Computed values

| Formula | Symmetry | System | Method | Remark | Result |
|---|---|---|---|---|---|
| a-InGaZnO (In:Ga:Zn = 2:2:1) | - | O atom (bonded to 2 In and 1 Zn at 1.93 to 2.18 Å), defect-free, quenched sample 7 | DFT (r2SCAN) | such values missed their lab check; a learned potential made the glass | ¹⁷O C_Q 4.27 MHz; quadrupole asymmetry parameter η 0.33 |
| gaseous Mo(O)EtCl | - | name: chloro(ethyl)oxomolybdenum | B2GP-PLYP-D3(BJ)//ωB97X-D3(BJ) | a ground state's spin is unsure | E(triplet) − E(singlet) 0.07 eV |
| OH-terminated amorphous SiO2 (4.1 OH nm⁻²) | - | reaction OH* + imidazole → N2C3H3* + H2O, 1.45 nm² cell | r2SCAN+rVV10 | this method missed its lab check on barriers; one patch of a glass that a learned potential made; the adsorbed and transition states count from slightly different forms of the surface; the reference surface relaxed to a lower form; the slab has a lower form | ΔE‡ (from the adsorbed state) 2.09 eV |
| Si(100)-(2×1), with one OH and one H on each dimer, and every OH on the same side of the row, then modified (OH replaced by F: 3.4 per nm²) | - | recoil ejection of F from the surface, kick along the outward normal to the F atom, which has 1 F-Si bond to the surface and is outermost, 1.18 nm² cell at 0 K | r2SCAN molecular dynamics | this method missed its lab check on differences between elements' cohesive energies | Eth for recoil ejection 6.70 eV; recoil-threshold to frozen-atom-removal energy ratio 1.16 |
| gaseous WHCl⁻ | - | sextet, anion of: chlorohydridotungsten | ωB97X-D3(BJ) | - | harmonic normal-mode frequency no. 1 of 4 counted from the lowest 200 cm-1; harmonic normal-mode frequency no. 2 of 4 counted from the lowest 204 cm-1; harmonic normal-mode frequency no. 3 of 4 counted from the lowest 270 cm-1; harmonic normal-mode frequency no. 4 of 4 counted from the lowest 1602 cm-1 |
| gas-phase electron-impact dissociative ionization e + C7F8 → C6F5⁺ + CF3 + 2e | - | parent molecule: octafluorotoluene | B2GP-PLYP-D3(BJ)//ωB97X-D3(BJ) | this method's mean absolute error is over its lab check's limit; a ground state's spin is unsure | Eth (thermochemical, 0 K) 14.27 eV |
| initially bare W(110), after adsorbing 4.7 F per nm² | - | 0.85 nm² cell | RPBE//r2SCAN+rVV10 | r2SCAN+rVV10 missed its lab check on level shifts | WF 4.74 eV; work-function difference, modified minus unmodified surface 0.10 eV |
| Mn at the symmetric Σ9 (114)[1-10] tilt GB in Cu (fcc) | - | 0.92 solute atoms per nm² | RPBE | the same calculation in r2SCAN missed its lab check; a lower structure may exist | impurity segregation energy at its preferred segregation site, relative to its preferred site in bulk copper (negative if bound) -0.19 eV |
| the gas-phase dissociative ionization e⁻ + MoO2Cl(OiPr) → MoOCl(OiPr) + O⁺ + 2 e⁻ | - | - | B2GP-PLYP-D3(BJ)//ωB97X-D3(BJ) | not checked against measurements | Eth (thermochemical, 0 K) 20.31 eV |
| CH4 adsorbate on a Si/Ti-terminated (131) slab of C54-type TiSi2 (bulk axes a < b < c) | - | - | rev-vdW-DF2 | - | shortest adsorbate-to-substrate C–Ti bond distance 2.61 Å; maximum C–H bond distance in the adsorbate 1.11 Å |
| gas-phase reaction WO2(OtBu)2 → WO2(OtBu) + OtBu | - | - | a collision-limit estimate on PBE0-D3(BJ) | not checked against measurements | log10 k∞ (s⁻¹), upper bound, 200 °C -28.4; log10 k∞ (s⁻¹), upper bound, 300 °C -19.8; log10 k∞ (s⁻¹), upper bound, 400 °C -13.8 |
| N on O's site with added H near the interface of amorphous Al2O3 on bixbyite In2O3(001) | - | 7.2 Å into the bixbyite In2O3 from interface 1 | hybrid DFT (HSE06) | one site in one model; includes a wider rearrangement of the stack; the passivant doesn't stay bonded at the defect; not checked against measurements | H binding energy at fixed charge state q = +3 (free-atom reference, positive = bound) 3.72 eV |
| Y(EtCp)3 adsorbed on hydroxylated α-Al2O3(0001), with 15.3 bridging OH per nm² | - | coverage 0.73 per nm², intact | r2SCAN+rVV10 | not checked against measurements | adsorbate binding energy Eb (more negative = stronger binding) -1.11 eV |
| 2×1-reconstructed Si0.5Ge0.5(100) surface, one H per dimer atom | - | etch step (*Ge)2(*SiH)Ge(OH) + H2O(g) → (*Ge)2Ge(OH)2 + *SiH2 (H2O breaking the Ge-Si dimer bond), 1.22 nm² cell | transition-state theory on RPBE//r2SCAN+rVV10 | r2SCAN+rVV10 missed its lab check on barriers; one random arrangement of the alloy | log10 r (r in s⁻¹ per free site) from the gas phase at 1 Torr, 25 °C -21.3; log10 r (r in s⁻¹ per free site) from the gas phase at 1 Torr, 250 °C -11.1; log10 r (r in s⁻¹ per free site) from the gas phase at 1 Torr, 600 °C -5.6 |
| a-In-Ga-O (cation ratio In:Ga = 1:2) | - | Ga atom (bonded to 5 O at 1.89 to 1.95 Å), defect-free, quenched sample 1 | HSE06 on r2SCAN geometries | such values missed their lab check; a learned potential made the glass | nuclear quadrupole coupling constant C_Q of ⁷¹Ga 17.3 MHz |
| the reaction MoO(OH)* → MoO* + OH* on Si-terminated tetragonal MoSi2(112) | - | - | rev-vdW-DF2 | - | Mo-O bond length in the transition state (breaking bond) 2.75 Å; imaginary frequency of the transition state (magnitude, rigid slab) 104 cm-1; q_ads(TS), net Bader charge -1.62 e; change in forward activation energy on including zero-point energy 0.01 eV |
| hydroxylated m-HfO2(-111) surface (OH coverage: 2.3 nm⁻² terminal, 2.3 nm⁻² bridging) | - | band of the O-H stretch of hydrogen-bonded OH bonded to two Hf (one mode per cell) at the reacting site before the step O-H* + O-HfCl3* → (O)2HfCl2* + HCl (earlier: HfCl4 binds at O-H and loses Cl as HCl), 1.3 nm² cell | rev-vdW-DF2 | not checked against measurements | IR band intensity per simulation cell (electric field along the surface normal) 26 km/mol |
| gaseous BCl(NCO) | - | name: chloro(isocyanato)boron | ωB97M-V//ωB97X-D3(BJ) | not checked against measurements | adiabatic ionisation potential (AIP) 6.79 eV |
| Si vacancy on the Si-terminated (011) surface of MnP-type IrSi | - | ideal cut, lowest-energy termination | DFT (PBEsol) | the same calculation in r2SCAN missed its lab check on pure metals' adatoms; the perfect crystal would probably distort at 0 K; the crystal distorts easily, so it may depend on the cell; may not be converged with the cell's size | effective diffusion barrier across [100], formation energy plus migration barrier, stoichiometric crystal at 300 °C 2.80 eV |
| Ne–Mg pair (neutral atoms, isolated) | - | lowest electronic state found, relative to the separate atoms | scalar-relativistic Hartree-Fock | not checked against measurements | pair potential V(r) at r = 0.1 Å 9086.3 eV; pair potential V(r) at r = 0.125 Å 6384.5 eV; pair potential V(r) at r = 0.15 Å 4724.7 eV; pair potential V(r) at r = 0.2 Å 2856.6 eV; pair potential V(r) at r = 0.25 Å 1845.7 eV; pair potential V(r) at r = 0.3 Å 1229.7 eV |
| Al(iPr-amd)(C2H5)2 adsorbed on Al-terminated θ-CuAl2(001) | - | iPr-amd: N,N'-diisopropylacetamidinate | detailed balance with unit sticking on optB88-vdW//rev-vdW-DF2 | the same calculation in rev-vdW-DF2 missed its lab check on binding energies | log10(k_des/s⁻¹) at 200 °C 9.9; log10(k_des/s⁻¹) at 300 °C 12.0; log10(k_des/s⁻¹) at 400 °C 13.5 |
| the reaction SiHBr3* → SiBr3* + H* on Si-terminated TaSi2(10-12) | - | - | rev-vdW-DF2 | not checked against measurements | ΔEr (each adsorbed species calculated separately) -1.01 eV |
| CH2CHCHCH2O adsorbed on the Ru(10-11) surface | - | - | rev-vdW-DF2 | - | shortest adsorbate-to-substrate C–Ru bond distance 2.13 Å; shortest adsorbate-to-substrate H–Ru bond distance 1.83 Å; shortest adsorbate-to-substrate O–Ru bond distance 2.06 Å; maximum C–H bond distance in the adsorbate 1.19 Å; longest carbon-carbon bond length in the adsorbate 1.52 Å; d_C–O of the adsorbed species 1.43 Å |
| Al3Li | Pm-3m | randomly placed Li atoms on Al sites, 5.8 per 100 lattice sites, or 8% of the Al sites, atoms at rest, averaged over directions | r2SCAN + Kubo-Greenwood on PBEsol geometries | not checked against measurements | ρ0 17.2 μΩ-cm; residual resistivity per unit defect concentration 3.0 μΩ cm per % of sites |
| gaseous RuMeCl | - | name: chloro(methyl)ruthenium | ωB97M-V//ωB97X-D3(BJ) | a ground state's spin is unsure | triplet–quintet electronic energy gap, E(triplet) − E(quintet) 0.06 eV |
| free-standing slab model of the anatase (I41/amd) TiO2 (100) surface containing 8 cation layers | - | 2×1 cell, with 2 H2O taken up on each face per 72 Å² cell | PBEsol on r2SCAN+rVV10 geometries | not checked against measurements; sensitive to the arrangement of H | vacuum-level difference ΔE_vac between the two sides (absolute value) 0.01 eV |
| Ca and Sn co-doped wurtzite AlN (12.5% and 12.5% of cation sites, respectively) | - | stress-free, one quasi-random Al36Ca6Sn6N48 cell | r2SCAN+rVV10 | not checked against measurements | a 3.237 Å; unit-cell dimension along the c axis 5.146 Å |
| Cu interstitial defect in hydrogenated a-C with 36 at.% H | - | charge 0, mean over cells | DFT (r2SCAN) | the glass is a bond-switching model | Bader charge of Cu at the transition state of migration 0.14 e; M_tot (migration transition state) 1 μ_B; distance between Cu and the closest neighboring atom in the activated state of migration 1.94 Å; E_strain of the glass (transition state of migration) -0.48 eV |
| carbon | Fd-3m, no. 227 | substitutional Mn dopant, defect charge +1, spin moment 2 μB, phonon-electron scattering not included | HSE06 (partly with r2SCAN force constants) + T-matrix and Boltzmann transport | the same calculation in r2SCAN missed its lab check on dopants that give free carriers; leaves out scattering by the defect's spin or reorientation; from a small supercell, whose images affect the defect strongly | lattice contribution to the thermal conductivity at room temperature with 1 × 10¹⁷ defects per cm³ 2590 W/m-K; lattice thermal conductivity κL (300 K, 1e18 defects/cm³) 2430 W/m-K; 300 K lattice thermal conductivity at a defect density of 1E19 cm-3 1710 W/m-K; lattice thermal conductivity at room temperature for a defect concentration of 1 × 10²⁰ cm⁻³ 631 W/m-K |
| wurtzite AlN | P63mc | Bi on Al's site, neutral, 1e20 defects/cm³, 300 K, relaxation-time approximation | PBEsol (partly with r2SCAN force constants) + T-matrix and Boltzmann transport | the same calculation in r2SCAN missed its lab check | frequency at which the cumulative κL reaches 50% of its total 6.9 THz; mean free path below which phonons carry 50% of the heat 44 nm |
| reaction AlH2(Me-amd)* → AlH(Me-amd)* + H* on Al/Ir-terminated IrAl(110) | - | Me-amd: N,N'-dimethylacetamidinate | rev-vdW-DF2 | this method puts whole depositions too far uphill; a bond is so stretched that an adsorbate may be little more than its pieces | ΔEr (each adsorbed species calculated separately) -0.15 eV |
| gaseous Pt(allyl)2 | - | name: bis(allyl)platinum | PBE0-D3(BJ)//ωB97X-D3(BJ) | not checked against measurements | ionization energy without geometry relaxation 7.77 eV; adiabatic ionisation potential (AIP) 7.42 eV |